{"compound": "Sr₃As₂ (tristrontium diarsenide)", "space_group": "Immm, orthorhombic", "method": "PET-OMAD-S (machine-learned potential)", "wavenumber of the lowest-lying optical phonon at the Brillouin zone centre (negative if imaginary) [cm-1]": 69.63}
{"compound": "TiCu₂", "space_group": "Cmcm, orthorhombic", "method": "r2SCAN", "remark": "doubtful: it includes the strain energy of another functional's geometry", "formation energy from the elements [eV atom⁻¹]": -0.10}
{"compound": "U₃O₈ (uranous-uranic oxide)", "space_group": "P3̄1m, trigonal", "method": "BLYP+U+SOC", "magnetization M [μB per atom]": 0.12}
{"compound": "Ba₄SnS₅", "space_group": "I4/m, tetragonal", "method": "SCAN", "calculated band gap Eg [eV]": 1.95}
{"compound": "Hf3Co2PtGe3", "space_group": "Amm2", "method": "PBEsol", "volume per atom [Å³ per atom]": 15.3}
{"compound": "NaPb₂O₆I", "space_group": "P2₁/c, monoclinic", "system": "O-site Se (SeO) (site 1 of 3), 1 of 24 replaced", "method": "LDA", "remark": "doubtful: it includes the strain energy of another functional's geometry", "substitution energy E_sub [eV]": 3.60}
{"compound": "Hf₂MnRh", "space_group": "P4/mmm, tetragonal", "system": "Mn-site Cr (CrMn), 1 of 8 replaced", "method": "r2SCAN", "density of states within about 0.4 eV of the Fermi energy [states/eV per atom]": 0.405, "spin polarization ratio near the Fermi energy [%]": -23.34, "total spin moment per cell [μ_B]": 1.515, "maximum local spin moment [μ_B]": 1.953}
{"compound": "Cs₂AgCoI₆", "space_group": "P3̄m1, trigonal", "method": "SevenNet-l3i5+D3(BJ) (machine-learned potential)", "C44 [GPa]": 0.99, "ω_max(Γ) of the simulation cell [cm-1]": 146.3, "νH": 0.381}
{"compound": "Au₇Cu₂", "space_group": "P6̄2m, hexagonal", "system": "neutral B at an interstitial site (Bᵢ), Au-rich limit, 27-atom supercell", "method": "r2SCAN", "remark": "doubtful", "E_form [eV]": 1.33}
{"compound": "Mg2ZnO3", "space_group": "Cmc21", "system": "(100) surface, 14.7 Å film", "method": "TASK", "IP [eV]": 5.32}
{"compound": "CdP2", "space_group": "Pna21", "system": "Fe substituting for Cd, 1 in 8", "method": "LDA", "calculated occupied-unoccupied gap [eV]": 0.000}
{"compound": "CaNiGa₄", "space_group": "Pmma, orthorhombic", "method": "HSE06", "calculated band gap Eg [eV]": 0.00}
{"compound": "MnBi₂S₄", "space_group": "I4₁/amd, tetragonal", "system": "Bi-site Cd (CdBi), 1 of 8 replaced", "method": "optB88-vdW+U", "remark": "doubtful", "total spin moment per cell [μ_B]": 0.030, "maximum local spin moment [μ_B]": 4.382}
{"compound": "Hf₃AlN", "space_group": "Cmcm, orthorhombic", "system": "Hf-site Pb (PbHf) (14-fold site), 1 of 18 replaced", "method": "r2SCAN", "a-axis length [Å]": 3.266, "b [Å]": 11.40, "c-axis lattice parameter [Å]": 9.033, "mean distance between the dopant and its 2 nearest neighbours [Å]": 2.509, "relative change in volume per atom [%]": 1.243}
{"compound": "SrCaAg(110) surface", "space_group": "I4mm, tetragonal", "system": "thickness t = 10.7 Å", "method": "PBEsol", "surface formation energy [J/m^2]": 0.51}
{"compound": "Li2InGaS4", "space_group": "I-4", "system": "Sn substituting for In, 1 in 4", "method": "M06-2X", "remark": "doubtful: the run may have ended in a false, metastable or unconverged electronic or spin state", "calculated width of the largest electronic gap close to EF [eV]": 2.447, "calculated occupied-unoccupied gap [eV]": 0.000, "total spin moment per cell [μ_B]": 0.500, "maximum local spin moment [μ_B]": 0.107}
{"compound": "Ti2Ir3Rh3", "space_group": "P-6m2", "method": "PBEsol+DMFT", "max. long-lived d moment (PM state) [μ_B]": 0.088, "maximum equal-time d-shell moment [μ_B]": 1.565}
{"compound": "La2Pt3InSi4", "space_group": "P-4m2", "method": "r2SCAN", "a-axis length [Å]": 4.303, "c-axis lattice parameter [Å]": 10.29}
{"compound": "rhombohedral nickel subselenide", "space_group": "R32, rhombohedral", "method": "rVV10", "remark": "doubtful: it includes the strain energy of another functional's geometry", "formation energy from the elements [eV atom⁻¹]": -0.19, "experimental value": "formation enthalpy = -179.5 kJ/mol (298.15 K, direct reaction calorimetry)"}
{"compound": "RhCuAl₂", "space_group": "Fm3̄m, cubic", "system": "Al-site Pb (PbAl), 1 of 16 replaced", "method": "PBEsol", "substitution energy E_sub [eV]": 2.80}
{"compound": "TaMo₅(112̄0) surface", "space_group": "P3̄m1, trigonal", "system": "thickness t = 6.7 Å", "method": "HSE06", "remark": "doubtful: it includes the strain energy of another functional's geometry", "surface formation energy [J/m^2]": 3.35}
{"compound": "YPtCuGa₂", "space_group": "P4/nmm, tetragonal", "system": "Pt-site Au (AuPt), 1 of 6 replaced", "method": "vdW-DF2", "remark": "doubtful: it includes the strain energy of another functional's geometry", "substitution energy E_sub [eV]": 1.06}
{"compound": "delafossite YCuO₂", "space_group": "R3̄m, rhombohedral", "system": "Cu-site Hf (HfCu), 1 of 7 replaced", "method": "PBEsol", "total spin moment per cell [μ_B]": 1, "maximum local spin moment [μ_B]": 0.138}
{"compound": "V₃CrMn", "space_group": "C2/c, monoclinic", "system": "Mn-site Re (Re_{Mn}), 1 of 6 replaced", "method": "HSE06", "density of states within about 0.4 eV of the Fermi energy [states/eV per atom]": 0.547}
{"compound": "GeGaSbSe", "space_group": "P3m1, trigonal", "method": "r2SCAN+D3(BJ)", "average electron effective mass [mₑ]": 0.17}
{"compound": "YGa₂Sb", "space_group": "P4/mmm, tetragonal", "system": "Sb-site Bi (BiSb), 1 of 8 replaced", "method": "PBEsol", "density of states within about 0.4 eV of the Fermi energy [states/eV per atom]": 0.366}
{"compound": "scheelite-type BaMoO4", "space_group": "I41/a", "system": "(001) surface, 6.3 Å film", "method": "HISS", "remark": "doubtful: it includes the strain energy of another functional's geometry", "surface formation energy [J/m^2]": 0.37}
{"compound": "Y₃Zr₃TaN₈", "space_group": "R3̄m, rhombohedral", "system": "neutral vacant Zr site (VZr), relative to the pure elements, supercell of 30 atoms", "method": "optB88-vdW", "remark": "doubtful: it includes the strain energy of another functional's geometry", "E_form [eV]": 7.02}
{"compound": "Be₂GeSiAs₂P₂", "space_group": "P1, triclinic", "method": "PBEsol", "orientationally averaged effective hole mass (harmonic average) [mₑ]": 0.262, "G_Hill [GPa]": 60.86, "VRH-averaged elastic modulus E [GPa]": 147.8, "ω_max(Γ) of the simulation cell [cm-1]": 603.3, "alloy formation enthalpy from the I4̄ parent compounds Be₂GeSiP₄ and Be₂GeSiAs₄ [meV/atom]": 2.970, "νH": 0.214}
{"compound": "Mg₁₄InSn", "space_group": "P4/mmm, tetragonal", "method": "HSEsol", "density of states within about 0.4 eV of the Fermi energy [states/eV per atom]": 0.350}
{"compound": "CaLa₂Pd(001) surface", "space_group": "Pnma, orthorhombic", "system": "thickness t = 9.6 Å", "method": "PBEsol", "density of states within about 0.2 eV of the Fermi energy [states/eV per atom]": 1.341}
{"compound": "Sr₂TeH₂", "space_group": "I4/mmm, tetragonal", "method": "PET-OMAD-S+D3(BJ) (machine-learned potential)", "K0 [GPa]": 40}